Simulation summary

Crystal; Space group; Theory; Result
C5H7N11O6; P-1; r2SCAN+rVV10; "electrons per atom (filled shells, N 2p) 2.9; band centre from the valence band top (filled shells, N 2p) -5.50 eV"
BaAu2Ge2; I4/mmm; r2SCAN meta-GGA; "electrons per atom (filled shells, Ba 5p) 6.0; band centre from the Fermi level (filled shells, Ba 5p) -13.39 eV; electrons per atom (filled shells, Au 5d) 9.7; band centre from the Fermi level (filled shells, Au 5d) -4.75 eV; electrons per atom (filled shells, Ge 4s) 1.6; band centre from the Fermi level (filled shells, Ge 4s) -8.42 eV"
La2Au3ZnGe4; P-4m2; r2SCAN meta-GGA; "electrons per atom (filled shells, Zn 3d) 9.9; band centre from the Fermi level (filled shells, Zn 3d) -7.77 eV; electrons per atom (filled shells, Ge 4s) 1.5; band centre from the Fermi level (filled shells, Ge 4s) -8.81 eV; electrons per atom (filled shells, Ge 4p) 3.1; band centre from the Fermi level (filled shells, Ge 4p) -3.50 eV"
ordered CoAs0.25P0.75; Pm; r2SCAN meta-GGA; "electrons per atom (filled shells, P 3p) 3.6; band centre from the Fermi level (filled shells, P 3p) -5.36 eV"